First-principles data

cubic Sn2La2O7 in No. 227, H(O) defect (next to 4 La), 1 in 28; r2SCAN+D3(BJ)-ATM (remark: doubtful: the moment doesn't fit the electron count, so bands are partly filled on this k-mesh); total spin magnetic moment of the cell 0.889 Bohr magnetons; largest atomic spin magnetic moment 0.056 Bohr magnetons